Calculated properties

We ran DFT-r2SCAN on trigonal Ga5AlN6 [P3m1, No. 156] (ε_biax = -3.6% in the (10-10) plane) and found that its E(ε) − E(0) is 38.74 meV atom⁻¹ and its ⟨σ_∥⟩ (tension positive) is -15.83 GPa.
We ran DFT-PBE on trigonal GaBP2 [P3m1, No. 156] and found that its volume is 16.0 Å³/atom.
We ran DFT-PBEsol on orthorhombic TiVO4 [Cmmm, No. 65] (ε_biax = -2.4% in the (100) plane) and found that its volume is 9.6 Å³/atom.
When monoclinic ordered Mg0.875Zn0.125O [P2/m, No. 10] (ε_biax = -3% in the (010) plane) is calculated with rigid-ion Morse (force field), the volume is 9.1 Å³/atom.
We ran DFT-PBEsol on CdHgZn2S4 [P3m1] (+2.4% biaxial strain in the (0001) plane, other dimensions held) (remark: without LO-TO splitting) and found that its maximum zone-center phonon frequency (no LO-TO splitting) is 315 cm⁻¹.
When tetragonal TiGaAl [I41md, No. 109] is calculated with DFT-PBEsol, the unit cell dimension a is 3.897 angstrom, the cell parameter along the c axis is 24.12 angstrom, the density ρ is 5.244 g cm⁻³, the average nearest-neighbor distance is 2.674 angstrom, the minimum first-shell coordination distance d_min of Ti is 2.675 angstrom and the longest Ti–neighbour distance in the first coordination sphere is 3.020 angstrom.
When tetragonal YTi2NbO8 [I-4, No. 82] is calculated with DFT-PBEsol, the reciprocal of the direction-averaged inverse hole effective mass is 1.820 m0.
We ran SevenNet-0 (machine-learned potential) on orthorhombic Ta2VRu3Si3 [Amm2, No. 38] and found that its E_f is -0.65 eV/atom.
We ran DFT-PBE on tetragonal TiNbN2 [P4/mmm, No. 123] (-1% axial strain in the [100] direction) and found that its electronic density of states near the Fermi level (within about 0.2 eV) is 0.475 states/eV per atom, its average Fermi velocity is 7.681 10⁵ m/s and its uniaxial stress σ (positive in tension) is -2.903 GPa.
When MgZr2O5 [Cmcm] is calculated with SevenNet-0 (machine-learned potential), the frequency of the lowest Γ-point optical mode (negative values denote imaginary frequencies) is 79.29 cm⁻¹.
When Ge2SiN4 [P21/m] (+3% biaxial strain in the (001) plane) is calculated with DFT-PBE, the longest Ge–neighbour distance in the first coordination sphere is 1.891 angstrom and the strain perpendicular to the (001) plane is -2.196 %.
When trigonal LaLuO3 [P3m1, No. 156] is calculated with SevenNet-0+D3(BJ) (machine-learned potential), the elastic modulus C11 is 190.5 GPa, the elastic modulus C12 is 160.3 GPa, the elastic modulus C13 is 86.59 GPa, the elastic modulus C33 is 154.4 GPa and the elastic modulus C44 is 62.08 GPa.
When orthorhombic W3SeO12 [Pmm2, No. 25] is calculated with DFT-r2SCAN, the E_f is -1.72 eV/atom.
When Ti2NbCo9 [Cmmm] (+3.6% uniaxial strain along [100]) is calculated with PET-MAD-S 1.6 (machine-learned potential), the volume is 11.5 Å³/atom.
We ran rigid-ion Morse (force field) on GeSiO4 [Cmmm] (+0.75% uniaxial strain along [100]) and found that its E(ε) − E(0) is 0.524 meV atom⁻¹ and its uniaxial stress σ (positive in tension) is 2.485 GPa.
We ran DFT-PBE on trigonal InGaAl4N6 [P3m1, No. 156] (ε_biax = +1.5% in the (0001) plane) and found that its conduction-band effective mass is 0.28 m0.
We ran DFT (LDA) on K4Ag2AsBi [Amm2] and found that its calculated E_g^dir is 1.102 eV.
When WMoSTe3 [Pmc21] is calculated with vdW-DF-cx, the conduction-band effective mass is 0.57 m0.
We ran DFT-r2SCAN on an isolated sheet of BiSbI6 (+1% uniaxial strain along the shortest lattice vector) and found that its conduction band minimum below the vacuum level is 4.01 eV.
When Ta3NbC4 [I4/mmm] is calculated with DFT-r2SCAN, the electronic density of states near the Fermi level (within about 0.2 eV) is 0.302 states/eV per atom.
We ran DFT (LDA) on rhombohedral PtNiCu2 [R-3m, No. 166] (remark: doubtful) and found that its electronic density of states near the Fermi level (within about 0.2 eV) is 0.686 states/eV per atom.
When monoclinic In6AlP2As5 [Cm, No. 8] is calculated with DFT-r2SCAN, the E_f is -0.42 eV/atom.
We ran r²SCAN+D3(BJ)-ATM on tetragonal InGa3Al2N6 [P-4m2, No. 115] (ε_biax = -2.25% in the (110) plane) (remark: without LO-TO splitting) and found that its maximum zone-center phonon frequency (no LO-TO splitting) is 807 cm⁻¹.
When LaGdCuO4 [Cmcm] is calculated with SevenNet-l3i5 (machine-learned potential), the E_f is -2.64 eV/atom.